Calculated properties

According to r2SCAN+rVV10, the reaction Ta(NMe2)5 → Ta(NMe2)4* + NMe2* (Ta(NMe2)5 = pentakis(dimethylamido)tantalum) at a full inhibitor layer of bis(dimethylamino)dimethylsilane (bound by SiMe2(NMe2)2 → SiC4H12N* + C2H6N*; 1.3 per nm²), less one molecule per cell, on clean W(110) (1.48 nm² surface unit cell) (remark: not checked against measurements) has an ETS relative to the separated reactants of -0.42 eV, a ΔE‡ (from the adsorbed state) of 0.81 eV, a change in transition-state energy due to the inhibitor (inhibited − uninhibited, most favorable site on each) of 2.12 eV and a reaction energy to the adsorbed products, relative to the separated reactants of -2.09 eV.
According to r2SCAN+rVV10, NH2 adsorbed on hydroxylated hexagonal La2O3(0001) with 10.0 OH per nm² (molecularly adsorbed at 0.83 per nm²) (remark: one of several forms of this termination; the surface is metastable, as it has a lower form) has an energy cost of deforming the surface to its adsorbed geometry of 0.23 eV, an E(adsorbate in adsorbed geometry) − E(relaxed free adsorbate) of 0.00 eV, an interaction energy of the strained adsorbate and surface in the distortion/interaction analysis of -0.88 eV, a nonlocal correlation contribution to the adsorption energy (dispersion) of -0.16 eV, a change in zero-point energy upon adsorption of 0.12 eV and a highest harmonic vibrational frequency of the adsorbate of 3418 cm-1.
At the HSE06-D3(BJ)//r2SCAN+rVV10 level, the etch step (*O)2ZrF2 + HF(g) + H2O(g) → (*O)ZrF3···*OH + H2O(g) (HF adding across the Zr-O back bond, with H2O as the proton's relay; once the site has reacted with 1 HF; Zr in place of the reacting Si atom; the site also has a dative bond to *OH) on α-cristobalite SiO2(101) slab terminated by 4.9 single Si–OH groups per nm² of surface (1.63 nm² supercell) (remark: not checked against measurements; a lower adsorbed state, with the proton already passed, may exist) shows an E_coads (both molecules before reaction, negative when bound) of -1.61 eV.
According to RPBE//r2SCAN+rVV10, the reaction In* + 2 Zn(CH3)2(g) → [2 Zn in In's place, with 1 CH3 adsorbed]* + In(CH3)3(g) at a top In atom (originally bonded to 5 O) on clean bixbyite In2O3(111) (surface unit cell of 1.78 nm²) (remark: not checked against measurements; a state may be metastable) has a conversion-step reaction energy (negative = exothermic) of 0.18 eV.
According to TASK on r2SCAN geometries, GaN:Sn (P6₃mc) with [Sn] = 6.1×10²⁰ cm⁻³ (1.39% of Ga sites) (periodic dopants in the neutral charge state, lattice vectors of the r2SCAN-relaxed undoped host, spin-orbit effects omitted) (remark: the same calculation in HSE06 missed its lab check) has a calculated band-gap change ΔEg for jellium electron doping of the pure host to the same carrier concentration of -0.024 eV, an upward shift of the absorption onset energy (pristine host, same electron density, uniform neutralising background) of 1.050 eV, a Drude effective mass of the pure host with as many conduction electrons on a homogeneous positive background of 0.362 m₀ and a bare plasma energy of the jellium-doped host at the same electron density of 1.53 eV.
According to PBEsol at r2SCAN's lattice, the O–B complex (O_i–B_C) in 4H-SiC (4H polytype, charge -1, Cs symmetry, local vibrational mode: the 2nd highest of 2) (remark: may lie within the host's longitudinal optical band) has a vibrational frequency in the harmonic approximation of 957 cm-1.
According to transition-state theory on rev-vdW-DF2//r2SCAN+rVV10, the reaction HfCp(NMe2)3 → C11H22HfN3* + H* (by C-H scission; HfCp(NMe2)3 = (cyclopentadienyl)tris(dimethylamido)hafnium) at a full inhibitor layer of aniline (bound by aniline → C6H6N* + ½ H2; 1.9 per nm²), less one molecule per cell, on bare Ru(0001) (1.57 nm² cell, gas at 10 Pa) (remark: not checked against measurements; with estimated vibrations) has a log10 of the net turnover frequency in s⁻¹ at 150 °C, neglecting competing reactions of 4.1, a log10 of the net turnover frequency in s⁻¹ at 250 °C, neglecting competing reactions of 4.1 and a log10 of the net turnover frequency in s⁻¹ at 350 °C, neglecting competing reactions of 4.0.
According to r2SCAN on HSE06 geometries, substitutional Si on the Hf site (Si_Hf) in monoclinic HfO2 in No. 14 (charge +1, spin 1/2, about C1 symmetry, nucleus: Hf with 7 O at 2.03 to 2.27 Å, 2.15 Å from the atom with the most spin) has an atomic spin population (Voronoi partitioning) of -0.003 electrons.
According to PBE0-D3(BJ)//ωB97X-D3(BJ), the gas-phase dissociative ionization e⁻ + Ti(OMe) → Ti⁺ + OCH3 + 2 e⁻ (remark: not checked against measurements; a ground state's spin is unsure) has a thermochemical threshold at 0 K of 10.54 eV.
According to PBE0-D3(BJ)/SMD//B3LYP-D4, the aqueous cleavage of the Si-C bond of Si(OH)3-CH2SiH3 (a cluster model of SiC or SiCO) by water (4 further explicit waters, in pure water, an alternative to the lowest path found, dissociative path) (remark: this method missed its lab check; rough, as a constrained structure stands in for a saddle) has a Gibbs free energy barrier at 25 °C (largest rise from the reactants or any preceding minimum) of 190.6 kJ/mol.
At the r2SCAN+rVV10 level, perovskite SrSnO3 ((001) film at -3% biaxial strain, space group I4/mcm) (remark: not checked against measurements) shows an O contribution to the valence band maximum of 0.93, a Sn weight at the conduction band minimum (CBM) of 0.52 and an O weight at the conduction band minimum (CBM) of 0.44.
At the PBEsol level, Al/Nb co-substituted Pca2₁ Hf0.5Zr0.5O2 (Al on 12.5% of cation sites, Nb on 12.5% of cation sites) (fully relaxed, single Hf12Zr12Al4Nb4O64 SQS) (remark: not checked against measurements) shows a cell parameter a of 5.275 Å, a cell length b of 4.955 Å and a c-axis lattice parameter of 5.017 Å.
At the HISS level, a regular Al-O bond near the interface of Al2O3 on Ga-terminated GaAs(001) (1.2 Å into the amorphous Al2O3 from interface 1, the upper cation-terminated (001) face of GaAs against Al2O3, total charge 0, reaction: Al-O + HF → Al-F + H-O) (remark: one path at one site in one model; the bonds that change differ from those named; may include a change elsewhere in the stack; not checked against measurements) shows an ETS − E(site⁰) − E(HF, gas) of 0.83 eV and a relative energy of the final state (zero: separated neutral site and HF gas molecule) of -0.95 eV.
According to r2SCAN-D4//ωB97X-D3(BJ), gaseous SiH3 (name: silyl radical) (remark: this method's mean absolute error is over its lab check's limit) has an adiabatic EA of 1.27 eV.
At the scalar-relativistic r2SCAN level, an isolated neutral Li–Os atom pair (lowest electronic state found, classical scattering, repulsive part of the potential, Os projectile on a stationary Li target, lab-frame energy) (remark: not checked against measurements) shows a stopping cross section due to elastic nuclear collisions at 2841 eV of 398 eV Å², a stopping cross section due to elastic nuclear collisions at 8523 eV of 660 eV Å², a stopping cross section due to elastic nuclear collisions at 28411 eV of 1010 eV Å² and a stopping cross section due to elastic nuclear collisions at 85232 eV of 1290 eV Å².
At the rev-vdW-DF2 level, Ir(CO) adsorbed on Ir(111) precovered with 5.8 CO per nm² (1.03 nm² cell) (remark: this method missed its lab check on clean surfaces) shows a formation energy referenced to solid Ir and gas-phase CH4, H2O and H2 of 2.53 eV and a ΔE_ads relative to the clean surface (positive = weaker adsorption) of 0.23 eV.
At the r2SCAN+SOC level, YRh5 in No. 191 (after r2SCAN structural relaxation) shows a (ρ₀λ)_a, constant mean free path of 9.37 ×10⁻¹⁶ Ω m², a (ρ₀λ)_c, constant mean free path of 6.10 ×10⁻¹⁶ Ω m² and a ρ·λ (constant-MFP model, with ρ taken as 3/Tr σ) of 7.95 ×10⁻¹⁶ Ω m².
At the B2GP-PLYP-D3(BJ)//ωB97X-D3(BJ) level, the gas-phase dissociation AlF3(py) → AlF2(py) + F (py: pyridine) (remark: not checked against measurements) shows a bond dissociation energy at 0 K of 7.13 eV.
At the HSE06 level, YNiGe3 in No. 65 (r2SCAN-relaxed structure, a < c < b) shows a ballistic-limit conductance per cross-sectional area, current crossing the (111) plane of 0.394 ×10¹⁵ S/m².
According to PBEsol at r2SCAN's lattice, the N self-interstitial (N_i) in c-BN (charge -1, D2d symmetry, local vibrational mode: the highest of 2, mainly a stretch of N-N) has a vibrational frequency in the harmonic approximation of 1649 cm-1.
At the r2SCAN level, an In atom (with a share of the trapped electrons; neighbours O at 2.08, 2.09, 2.14 and 2.14 Å; H at 1.98 Å; nearest metal Zn at 3.11 Å; 1.98 Å from the defect) at an O vacancy holding one H (charge -1; as H on metal; the missing O was bonded to 3 In and 1 Zn; nearest metals In at 1.7 Å, In at 2.1 Å, In at 2.5 Å, In at 2.7 Å and Zn at 3.7 Å) in amorphous 3:1:2 indium-gallium-zinc oxide (remark: not checked against measurements; a learned potential made the glass; it may ionize in a larger cell; metals trap two of the electrons, and in HSE06 such forms are almost never as stable as charge +1; without the cell's charged background, about 0.2 eV higher per unit of positive charge; with the core hole its sign may differ) shows an initial-state contribution to the In 1s binding energy shift from the average over In atoms in the defect-free film of -0.17 eV and an initial-state In 1s core-level binding energy shift relative to the same atom in the defect-free structure of 0.31 eV.
At the HSEsol level, the Si–Mg complex (Si_Al–Mg_Al) in AlN (minimum-energy configuration at every charge state) (remark: not checked against measurements) shows a relaxation volume in charge state +1 with the Fermi level at the valence band maximum of 1.6 Å^3, a relaxation volume at charge +1, Fermi level at the bottom of the conduction band of 8.4 Å^3, a gradient of formation energy against tensile biaxial strain, (001) plane, charge +1, p-type limit (EF at VBM) of 3 meV/%, a minimum ∂E_form/∂ε over orientations, uniaxial tension along [100] with lateral relaxation, charge state +1, Fermi level at Ev of -8 meV/% and a strain coefficient of the formation energy (tension positive) for uniaxial loading along [100] with free lateral relaxation, most positive over orientations, charge +1, Fermi level at EV of 6 meV/%.
At the RPBE on r2SCAN+rVV10 geometries level, one Au atom on free-standing monolayer 1H-MoS2 with two S vacancies, one in each face and as close as they can be, at 2% biaxial tension (remark: the same calculation in r2SCAN+rVV10 missed its lab check) shows a binding energy at the most stable site, relative to the free atom (positive = bound) of 2.07 eV and a ΔE at the most stable site, relative to an adatom on the defect-free sheet of -1.72 eV.
At the r2SCAN level, vacancy-mediated Au self-diffusion in Au (path: a nearest-neighbour hop) (remark: the same calculation in PBEsol missed its lab check) shows a pressure derivative of the migration barrier, dE_m/dP of 2.8 Å^3, a minimum ∂Em/∂ε_biax over orientations, (111) plane, tensile strain positive of -22 meV/%, a dE_m/dε for in-plane biaxial strain, (111) plane (ε > 0 in tension, max. over orientations) of -7 meV/%, a smallest signed change in migration barrier per unit tensile strain over all orientations, uniaxial stress along [100] of -44 meV/% and a (∂Em/∂ε)_max over orientations, uniaxial stress along [100], tension positive of 19 meV/%.